| compound | space group | system | theory | remark | E_form [eV per atom] |
|---|---|---|---|---|---|
| tetragonal Ni4BiSn2Sb | I4/mmm, tetragonal | - | SOGGA11 | - | -0.08 |
| CdCuO2 | I-42d | - | WC | doubtful: it includes the strain energy of another functional's geometry | -0.76 |
| monoclinic Au8InSn2 | C2/m, monoclinic | - | HSE06 | doubtful: it includes the strain energy of another functional's geometry | -0.04 |
| tetragonal Sc2ZrTiCo4 | P4/mmm, tetragonal | - | BEEF-vdW | doubtful: it includes the strain energy of another functional's geometry | -0.36 |
| cubic Zr2Ru6C | Fm-3m, cubic | - | LAK | doubtful: it includes the strain energy of another functional's geometry | -0.34 |
| orthorhombic V5In | Cmmm, orthorhombic | - | HSE06 | - | -0.02 |
| tetragonal AgCd2AlSe4 | I-42m, tetragonal | - | PET-MAD-S 1.6+D3(BJ) (machine-learned potential) | - | -0.73 |
| tetragonal HfZrTi2Cr2Ru2 | P-4m2, tetragonal | - | SevenNet-l3i5 (machine-learned potential) | - | -0.37 |
| tetragonal CaB2Te4 | I4/m, tetragonal | - | RPA@r2SCAN | - | -0.28 |
| tetragonal Ag2Cu2O3 | I41/amd, tetragonal | - | MACE-MPA-0 (machine-learned potential) | - | -0.47 |
| CrBiTe2 | R-3m | - | SevenNet-l3i5 (machine-learned potential) | - | -0.12 |
| triclinic Ag2SnGeSi2P6 | P1, triclinic | P1-ordered, unlike-pair fraction 50% | PBEsol | - | -0.05 |
| rhombohedral Cu2TeI6 | R-3, rhombohedral | - | rVV10 | - | -0.46 |
| Mn2Mo3Pt2Ni3 | P4/mmm | - | AM05 | doubtful: it includes the strain energy of another functional's geometry | -0.08 |
| orthorhombic Y2Ni3 | Cmce, orthorhombic | - | r2SCAN | - | -0.38 |
| TlCdCrI6 | P312 | - | PBEsol | - | -0.65 |